First-principles data

| crystal | space group | method | result |
|---|---|---|---|
| C4H4N4O2 | Pccn | r2SCAN+rVV10 | N 2p PDOS per atom integrated over occupied states 3.3; barycentre of the filled part of the N 2p band referenced to the valence band edge Ev -4.79 eV |
| Zr2SiAsS2 | P-4m2 | r2SCAN | S 3p PDOS per atom integrated over occupied states 4.6; mean energy of the filled sulfur 3p states measured from the Fermi level -4.87 eV |
| CeIrPtSi2 | P4/nmm | r2SCAN | Ce 5d PDOS per atom integrated over occupied states 2.4; mean energy of the filled cerium 5d states measured from the Fermi level -3.08 eV; Ce 4f PDOS per atom integrated over occupied states 1.1; mean energy of the filled cerium 4f states measured from the Fermi level -0.57 eV; Ir 5d PDOS per atom integrated over occupied states 8.0; mean energy of the filled iridium 5d states measured from the Fermi level -3.58 eV |
| WPt14Cu | P4/mmm | r2SCAN | W 5d PDOS per atom integrated over occupied states 4.7; mean energy of the filled tungsten 5d states measured from the Fermi level -4.00 eV; Pt 5d PDOS per atom integrated over occupied states 8.9; mean energy of the filled platinum 5d states measured from the Fermi level -3.52 eV; Cu 3d PDOS per atom integrated over occupied states 9.7; mean energy of the filled copper 3d states measured from the Fermi level -2.20 eV |